Simulation summary

Compound; Symmetry; Method; Remark; net magnetic moment μ [Bohr magnetons per atom]; observed
Ba8Co8O23; #194; r²SCAN+U; the magnetic order is undecided; 0.36; -
CsRhAgAs; P4/nmm; DFT (r2SCAN); -; 0.00; -
Na23Tb3Mn10O36; #5; r²SCAN+U; "4f moments left out; the magnetic order is undecided"; 0.25; -
Rb2(N3)Br; #127; r²SCAN+rVV10; -; 0.00; -
Y2Mn7O10; #6; r²SCAN+U; the magnetic order is undecided; 0.26; -
Rb2FeCl4; #69; r²SCAN+U+rVV10; -; 0.00; -
VWO4; #109; r²SCAN+rVV10; -; 0.50; -
KAg2BS3; Imm2; r²SCAN+rVV10; -; 0.00; -
LiGdW2O8; I-4; r²SCAN+U; the magnetic order is undecided; 0.58; -
BaLaCo2O5; #51; r²SCAN+U; -; 0.00; -
Hf2SnO6; #14; r²SCANh; -; 0.00; -
Lu3Mg2CrS8; #166; DFT (r2SCAN); -; 0.00; -
PdAuF5; P-1; hybrid DFT (HSE06); -; 0.00; -
Li2LaGaSe4; #121; DFT-PBE; -; 0.00; -
Bi2NiMnO6; P21/c; r²SCAN+U; -; 0.50; Bi2NiMnO6 (monoclinic double perovskite, C2): saturation moment per atom = 0.41 μB (ceramic, 5 K, magnetic hysteresis loop)
Pb2Hg4CdF10; P4/nmm; DFT (r2SCAN); -; 0.00; -
SrIr2Be2; #139; DFT-PBE; -; 0.00; -
YRhB; #194; DFT (r2SCAN); -; 0.00; -
YBiPo2Se; #160; optB86b-vdW; -; 0.00; -
NiMn2F6; #113; DFT-PBEsol; -; 0.00; -
Li5Co2MnO8; #12; r²SCAN+U; -; 0.00; -
CrNi3B5; Cmcm; DFT (r2SCAN); -; 0.00; -
Mn2FeTaO6; #146; DFT (r2SCAN); -; 0.50; -
Ta3Fe3B2C; #189; DFT-PBE; -; 0.00; -